Simulation summary

At the DFT-PBEsol level, Mo2Ni in I4/mcm (-1.6% biaxial strain in the (001) plane) shows a theoretical band gap Eg of 0.00 eV.

According to PBEsol+DMFT, Zr2Ni4GaSb in P-3m1 (-1% uniaxial strain along [1-100]) has a highest long-lived on-site d-electron moment in the paramagnetic (PM) phase of 0.060 μB, a largest unscreened (instantaneous) d-shell local moment of 1.029 μB and a quasiparticle mass renormalisation of 1.185.

At the SevenNet-0 (machine-learned potential) level, BaIn2SnO6 in R-3 shows a lowest optical-branch frequency at the BZ center (negative for an imaginary mode) of 70.25 cm-1.

At the SCAN level, AlGa2AsP2 in C2221, no. 20 (remark: doubtful: it includes the strain energy of another functional's geometry) shows an E_f of -0.51 eV/atom.